Computed values

When a two-dimensional crystal of InBiTe3 is calculated with LDA, the vacuum work function is 5.58 eV.

When Au2Ge2S5 in P-3m1 is calculated with PBE, the theoretical electronic band gap is 0.00 eV.

When PbHfSr2O6 in Amm2 is calculated with MACE-MPA-0 (machine-learned potential), the lowest optical-branch frequency at the BZ center (negative for an imaginary mode) is 30.40 cm⁻¹.

We ran MACE-MPA-0 (machine-learned potential) on SnYGe in Cmcm and found that its V/N is 24.0 Å^3/atom.

We ran PBEsol on YNaGe2O6 in P4/mmm and found that its V/N is 10.5 Å^3/atom.

When Ta2SbAsO10 in Pm (at 10 GPa) is calculated with PBE, the V/N is 12.9 Å^3/atom.

When Sn3ZrC4 in P-43m (+1.5% uniaxial strain along [001], other dimensions held) is calculated with RPBE (remark: doubtful), the hole conductivity effective mass (directional harmonic mean) is 0.724 m_e.

We ran LDA on Cd2HfGeO6 in R3 and found that its formation enthalpy is -2.40 eV per atom.

When In3P2As in P3m1 (-1.5% biaxial strain in the (0001) plane) is calculated with GFN1-xTB (tight binding), the lowest optical-branch frequency at the BZ center (negative for an imaginary mode) is 27.21 cm⁻¹.

When SrSnZr2O6 in P4/mmm is calculated with PBEsol, the density is 5.706 g/cc, the mean nearest-neighbor separation is 2.234 Å, the unit-cell parameter a is 4.131 Å, the cell length c is 8.268 Å and the average distance from the Sr site to its 12 nearest neighbors is 2.900 Å.

When γ-tungsten trioxide (+3% biaxial strain in the (001) plane) is calculated with PET-OMat-S (machine-learned potential) (remark: doubtful), the E_strain is 26.47 meV/atom and the mean in-plane stress σ∥ (positive = tensile) is 8.005 GPa.

When Fe3Zr3Ge2Si10 in P2 is calculated with PBE, the unit-cell parameter a is 4.725 Å, the unit-cell parameter b is 13.21 Å, the cell length c is 4.832 Å and the angle between the a and c axes of the conventional cell is 118.5 deg.

We ran PW91 on Pd3Pt3La2 in P-4m2 (+2% biaxial strain in the (100) plane, other dimensions held) (remark: doubtful) and found that its mean density of states in a window of roughly ±0.2 eV centred on EF is 0.464 states/eV per atom.

When PdCuSn8 in C222 (on the lattice of PdAuSn8) is calculated with PBE, the mean density of states in a window of roughly ±0.2 eV centred on EF is 0.424 states/eV per atom.

When lead fluorosilicate (PbSiF6) in R-3 (+0.5% biaxial strain in the (10-10) plane) is calculated with LDA (remark: doubtful), the hole conductivity effective mass (directional harmonic mean) is 4.953 m_e.

When zinc-blende InP in F-43m (-0.75% uniaxial strain along [110]) is calculated with HSE06@PBE, the theoretical electronic band gap is 1.31 eV. Experimentally, unstrained InP (zincblende, F-43m) has a band gap of 1.34 eV (300 K, direct).

When TaNb5N6 in C2/m is calculated with PBE, the mean density of states in a window of roughly ±0.4 eV centred on EF is 0.313 states/eV per atom.

When V6FeNi in Pm-3 is calculated with optB88-vdW, the V/N is 12.6 Å^3/atom.

We ran SevenNet-0+D3(BJ) (machine-learned potential) on Zn3BeTe4 in R3m and found that its V/N is 26.5 Å^3/atom.

We ran LDA on AlIn5N6 in P31m and found that its theoretical electronic band gap is 0.38 eV.

We ran SevenNet-0 (machine-learned potential) on ZnCd2MgO4 in P3m1 and found that its V/N is 14.6 Å^3/atom.

When B2 rhodium aluminide is calculated with rSCAN, the V/N is 13.3 Å^3/atom.

We ran HSE06@PBE on Zr2PbBaO6 in Pmm2 and found that its theoretical minimum direct band gap is 4.924 eV.

When a sheet of TiSeTe is calculated with PBEsol, the mean nearest-neighbor separation is 2.596 Å, the out-of-plane distance between the outermost atoms is 3.280 Å, the unit-cell parameter a is 3.572 Å and the average distance from the Ti site to its 6 nearest neighbors is 2.640 Å.